Computed values

Task: estimate the r2SCAN+rVV10 result for ferroelectric t-PbZr0.5Ti0.5O3(001) (P4mm) between (001)-oriented vanadium plates with no voltage across them (17 cation planes thick, ending in PbO, ordered alloy, bcc V strained to fit the film, single domain, planes counted from the interface that the polarization points away from) (remark: not checked against measurements; the electrode is strained by up to 5.3%; an interface reacted).
Answer: out-of-plane polar cation–anion displacement δ_z in cation plane 1 2.16 Å, out-of-plane polar cation–anion displacement δ_z in cation plane 2 0.40 Å, out-of-plane polar cation–anion displacement δ_z in cation plane 3 0.44 Å, out-of-plane polar cation–anion displacement δ_z in cation plane 4 0.36 Å, out-of-plane polar cation–anion displacement δ_z in cation plane 5 0.47 Å and out-of-plane polar cation–anion displacement δ_z in cation plane 6 0.35 Å

Q: What does r2SCAN+rVV10 give for a short-circuited Ni(111)/HfO2(111)/Ni(111) capacitor with the film in the ferroelectric Pca2_1 phase (6 cation planes thick, fcc Ni strained to fit the film, abrupt single-domain model, P relative to cubic fluorite, planes numbered from the interface P points away from) (remark: not checked against measurements)?
A: The out-of-plane polar cation–anion displacement δ_z in cation plane 1 is 0.15 Å, the out-of-plane polar cation–anion displacement δ_z in cation plane 2 is 0.17 Å, the out-of-plane polar cation–anion displacement δ_z in cation plane 3 is 0.17 Å, the out-of-plane polar cation–anion displacement δ_z in cation plane 4 is 0.17 Å, the out-of-plane polar cation–anion displacement δ_z in cation plane 5 is 0.17 Å and the out-of-plane polar cation–anion displacement δ_z in cation plane 6 is 0.21 Å.

Q: What does r2SCAN+rVV10 give for a parallel-plate capacitor of wurtzite-type Al0.67Sc0.33N(0001) with both Pt(111) plates grounded (8 cation planes thick, ordered alloy with zigzag chains of the rarer cation, fcc Pt strained to fit the film, abrupt single-domain model, with Ta in place of the metal of the electrode's first plane at its top interface, polarized toward the top interface, planes counted from the interface that the polarization points away from) (remark: not checked against measurements; an electrode reconstructed)?
A: The out-of-plane polar cation–anion displacement δ_z in cation plane 1 is 0.43 Å, the out-of-plane polar cation–anion displacement δ_z in cation plane 2 is 0.51 Å, the out-of-plane polar cation–anion displacement δ_z in cation plane 3 is 0.50 Å, the out-of-plane polar cation–anion displacement δ_z in cation plane 4 is 0.50 Å, the out-of-plane polar cation–anion displacement δ_z in cation plane 5 is 0.50 Å and the out-of-plane polar cation–anion displacement δ_z in cation plane 6 is 0.50 Å.

Q: What does r2SCAN+rVV10 give for a parallel-plate capacitor of wurtzite-type Al0.67Sc0.33N(0001) with both W(110) plates grounded (8 cation planes thick, ordered alloy with zigzag chains of the rarer cation, bcc W strained to fit the film, abrupt single-domain model, polarized from bottom to top, with one N moved from the film's outermost layer into the electrode at the top interface, one per 83 Å², neutral cell, planes counted from the interface that the polarization points away from) (remark: not checked against measurements)?
A: The out-of-plane polar cation–anion displacement δ_z in cation plane 1 is 0.53 Å, the out-of-plane polar cation–anion displacement δ_z in cation plane 2 is 0.51 Å, the out-of-plane polar cation–anion displacement δ_z in cation plane 3 is 0.51 Å, the out-of-plane polar cation–anion displacement δ_z in cation plane 4 is 0.51 Å, the out-of-plane polar cation–anion displacement δ_z in cation plane 5 is 0.51 Å and the out-of-plane polar cation–anion displacement δ_z in cation plane 6 is 0.51 Å.